First-principles data

Within r2SCAN+rVV10 and r2SCAN, AlPSe2S2 (P222) is found to have a strongest Raman line of 241 cm-1, a strongest Raman line percent of area of 30, a strongest Raman line efficiency of 820 ×10⁻⁹ per cm per sr, a total Raman efficiency of 2700 ×10⁻⁹ per cm per sr and a mean electronic permittivity of 4.28.
ScIn3S6 (R3, No. 146) was studied in r2SCAN, where its strongest Raman line equals 224 cm-1, its strongest Raman line percent of area equals 19, its strongest Raman line efficiency equals 550 ×10⁻⁹ per cm per sr, its total Raman efficiency equals 2800 ×10⁻⁹ per cm per sr and its mean electronic permittivity equals 7.75.